Calculated properties

r2SCAN gives an yttrium-for-aluminum substitution adjacent to the nitrogen self-interstitial in aluminium nitride (in its lowest form at each charge) (remark: not checked against measurements) an algebraically smallest eigenvalue of Pij, the elastic dipole tensor, in the -1 charge state with EF at the valence-band edge (positive if the crystal expands) of 11.8 eV, a P2 (principal elastic dipole components ordered P1 ≤ P2 ≤ P3, positive = expansive), q = -1, EF = E_VBM of 39.9 eV and a maximum principal elastic dipole, charge -1, EF − E_VBM = 0 (positive for expansion) of 40.2 eV.
HSE06 gives B on Si's site next to a vacancy of Si in 3C-SiC [F-43m] (in its lowest form at each charge) (remark: the spin is unsure; not checked against measurements) an algebraically smallest eigenvalue of Pij, the elastic dipole tensor, in the -1 charge state with EF at the valence-band edge (positive if the crystal expands) of -5.9 eV, a P2 (principal elastic dipole components ordered P1 ≤ P2 ≤ P3, positive = expansive), q = -1, EF = E_VBM of -3.5 eV and a maximum principal elastic dipole, charge -1, EF − E_VBM = 0 (positive for expansion) of -3.5 eV.